DFT-r2SCAN predicts that a ThCr2Si2-type Ir₂NdSi₂(103) slab has a work function of 4.1 eV. the study of doping limits (r2SCAN+rVV10, against HSE06's band edges) predicts that cubic Sn₂K₂O₃ has a p-type Fermi-level pinning energy above the valence-band maximum of -1.18 eV and an n-type pinning energy below the CBM of 0.13 eV. DFT-r2SCAN gives Sr2Pd2Sb (Immm) a calculated band-gap energy of 0.0 eV. DFT-r2SCAN predicts that Co4Sc3Cr2V3O16 (P2) has a largest atomic magnetic moment of 2.41 Bohr magnetons and an energy of the lowest non-ferromagnetic order relative to the ferromagnetic state of -83 meV per magnetic atom. DFT-r2SCAN predicts that trigonal CoMn₂As₃ (P3̄m1, #164) has a volume of 16 A^3/atom. HSE06 with spin-orbit coupling where it matters, averaged at 300 K, over all directions gives orthorhombic Zn₂CdMgS₄ (Pmm2, #25) an average hole effective mass (HSE06) of 0.76 m₀. BEEF-vdW predicts that trigonal AlGa₂Pt₂ (P3̄m1, #164) (compare: mixture) has a formation energy calculated with the BEEF-vdW functional of -0.669 eV atom⁻¹, a BEEF-vdW ensemble spread in E_form of 0.107 eV atom⁻¹, a spread of ΔE = E − E(competing-phase mixture) of 30 meV per atom and a fraction of ensemble samples in which its formation from the competing phases is energetically favourable of 7 %. r2SCAN+rVV10 gives tetragonal PbTc₂Mo₇ (P4/nmm, #129) a net magnetic moment μ of 0.0 μB/atom. DFT-r2SCAN predicts that triclinic RuAl₇MgAg₇F₃₂ (P1, #1) has an enthalpy of formation of -2.9 eV atom⁻¹. DFT-r2SCAN predicts that rhombohedral Ir₆Fe₇Sb₇ (R3, #146) has a ρ of 10.57 g/cm^3, a formation energy with respect to competing phases of 208 meV per atom, an atomization energy per atom of 4.76 eV atom⁻¹ and a density of states at the Fermi energy of 0.38 per eV per atom. the study of adsorption in HSE06 (starting from r2SCAN's structures) gives the (20-1) surface of CeTi2O6 (C2/m) an adsorption energy E_ads of H at the HSE06 level of -1.30 eV. r2SCAN+rVV10 gives tetragonal NdSiTe (P4/nmm, #129) a ρ of 6.28 g/cm^3, a formation energy with respect to competing phases of 297 meV per atom and a density of states at the Fermi energy of 0.61 per eV per atom.